Computed values

In4SiS4 (No. 9) | r2SCAN and r2SCAN+rVV10 (remark: signs depend on the cell's orientation) | Pockels coefficient (r11) -8.62 pm/V | Pockels coefficient (r31) -7.26 pm/V | Pockels coefficient (r33) -6.54 pm/V | Pockels coefficient (r21) -3.81 pm/V | Pockels coefficient (r53) -3.14 pm/V | Pockels coefficient (r42) -1.61 pm/V
PON (I212121), at 300 K | r2SCAN | cubic forces at classical thermal displacements percent of harmonic 12 | four phonon percent of heat carrying phonons scattering 7 | tunnelling percent of conductivity 0.00
CaLaNiFeO6 (No. 7) | r2SCAN+U | mean phonon frequency 314 cm-1 | Debye temperature of the mean phonon frequency 602 K | widest phonon gap 15 cm-1 | zero point energy 58.4 meV/atom | isochoric specific heat at 298 K 0.520 J/(g K)
Ba3GaN3 (P63/m), at 600 K | r2SCAN | cubic forces at classical thermal displacements percent of harmonic 29 | four phonon percent of heat carrying phonons scattering 16 | tunnelling percent of conductivity 22
Lu11Y5O24 (C2) | r2SCAN | largest shear thickness coupling k2 0.0 % | largest clamped film e31f 0.02 C/m² | largest harvesting figure 0 GPa
HgCdSeS (No. 160) | HSE06+SOC | undoped Seebeck coefficient (300 K) -653 μV/K | undoped Seebeck coefficient (600 K) -373 μV/K | undoped Seebeck coefficient (900 K) -258 μV/K
AgTeO4 (No. 14) | r2SCAN | mean phonon frequency 356 cm-1 | Debye temperature of the mean phonon frequency 682 K | widest phonon gap 43 cm-1 | zero point energy 66.2 meV/atom | isochoric specific heat at 298 K 0.382 J/(g K)
LiNbO3-type ZnTiO3, n-type conduction | HSE06+SOC | highest power factor over relaxation time (300 K) 45 ×10¹⁰ W/(m K² s) | highest power factor over relaxation time (600 K) 54 ×10¹⁰ W/(m K² s) | highest power factor over relaxation time (900 K) 52 ×10¹⁰ W/(m K² s)
MgVSiO5 (No. 1) | r2SCAN+U and HSE06 (remark: signs depend on the cell's orientation) | piezoelectric strain coefficient (d31) 2.7 pC/N | piezoelectric strain coefficient (d32) 0.2 pC/N | piezoelectric strain coefficient (d33) 14.0 pC/N | piezoelectric strain coefficient (d34) -6.4 pC/N | piezoelectric strain coefficient (d35) -22.5 pC/N | piezoelectric strain coefficient (d36) 21.1 pC/N
InGaTeO6 (No. 163) | r2SCAN | highest phonon frequency 754 cm-1 | highest longitudinal phonon frequency at gamma 754 cm-1 | mean phonon frequency 396 cm-1 | Debye temperature of the mean phonon frequency 760 K | widest phonon gap 16 cm-1 | zero point energy 73.7 meV/atom
Al11O15N (No. 1), n-type conduction | r2SCAN+SOC | Seebeck coefficient at 900 K (doping 1e+18 per cm³) -518 μV/K | Seebeck coefficient at 900 K (doping 1e+19 per cm³) -322 μV/K | Seebeck coefficient at 900 K (doping 1e+20 per cm³) -143 μV/K
half-Heusler DyNiBi, hole transport | r2SCAN+SOC (remark: The undoped crystal's own electrons and holes change the coefficient by 10 μV/K or more up to 10¹⁸ per cm³ at 300 K, up to 10¹⁹ at 600 K and up to 10²⁰ at 900 K, and the second set's often at heavier doping and lower temperature too. Those values, of which some even have their sign reversed, hang on the gap, and on giving electrons and holes the same relaxation time. In the DFT code and without spin-orbit coupling, HSE06 gives these bands a gap of 0.31 eV) | Seebeck coefficient at 300 K (doping 1e+18 per cm³) 384 μV/K | Seebeck coefficient at 300 K (doping 1e+19 per cm³) 251 μV/K | Seebeck coefficient at 300 K (doping 1e+20 per cm³) 96 μV/K | Seebeck coefficient at 300 K (doping 1e+21 per cm³) 27 μV/K
Ba2ScInS5 (Cmc21), holes | HSE06+SOC | Seebeck coefficient at 300 K (doping 1e+18 per cm³) 567 μV/K | Seebeck coefficient at 300 K (doping 1e+19 per cm³) 371 μV/K | Seebeck coefficient at 300 K (doping 1e+20 per cm³) 193 μV/K | Seebeck coefficient at 300 K (doping 1e+21 per cm³) 68 μV/K
SrAu2P4 (No. 70) | r2SCAN | rms displacement along one axis at 0 K (Sr) 0.053 Å | rms displacement along one axis at 0 K (Au) 0.038 Å | rms displacement along one axis at 0 K (P) 0.052 Å
Li8Pb3 (No. 166) | PBEsol+SOC | phonon energy below which half of the resistivity at 77 K lies 6.1 meV
NiC2O4 (P21/c), at 300 K | r2SCAN+U | median speed (heat carriers along the best direction) 3.3 km/s | median lifetime (heat carriers along the best direction) 4.4 ps
Sr3DyRhO6 (R-3c), at 600 K | r2SCAN | cubic forces at classical thermal displacements percent of harmonic 21 | four phonon percent of heat carrying phonons scattering 9 | tunnelling percent of conductivity 19
AgHg2PO4 (No. 55) | r2SCAN | mean phonon frequency (Ag) 92 cm-1 | mean phonon frequency (Hg) 84 cm-1 | mean phonon frequency (P) 613 cm-1 | mean phonon frequency (O) 475 cm-1
Zn2GeSe4 (No. 82) | r2SCAN (remark: signs depend on the cell's orientation) | piezoelectric strain coefficient (d14) 2.2 pC/N | piezoelectric strain coefficient (d15) 1.7 pC/N | piezoelectric strain coefficient (d31) 0.4 pC/N | piezoelectric strain coefficient (d36) 1.5 pC/N
Rb2SiF6 (No. 225) | r2SCAN | mean phonon frequency (Rb) 81 cm-1 | mean phonon frequency (Si) 564 cm-1 | mean phonon frequency (F) 338 cm-1
Ta2C (Pnnm) | PBEsol+SOC | plasma energy 2.5 eV | root mean square Fermi speed 0.37 ×10⁶ m/s | states of both spins at Fermi level 0.24 per eV per atom | electron phonon coupling lambda 0.21 | transport electron phonon coupling 0.22 | phonon energy below which half of the transport coupling lies 19 meV
Zn2(BO3)(OH) (P21) | r2SCAN (remark: signs depend on the cell's orientation) | piezoelectric strain coefficient (d14) 10.9 pC/N | piezoelectric strain coefficient (d16) -8.1 pC/N | piezoelectric strain coefficient (d21) 1.5 pC/N | piezoelectric strain coefficient (d22) -6.0 pC/N | piezoelectric strain coefficient (d23) -8.7 pC/N | piezoelectric strain coefficient (d25) 10.2 pC/N
FrAuSiS3 (No. 12) | r2SCAN+rVV10 | mean on site force constant (Fr) 25 N/m | mean on site force constant (Au) 134 N/m | mean on site force constant (Si) 307 N/m | mean on site force constant (S) 170 N/m
TiTaV2O6 (No. 1), at a temperature of 600 K | r2SCAN+U | median free path (heat carriers) 36 nm | median speed (heat carriers) 3.3 km/s | median lifetime (heat carriers) 8.8 ps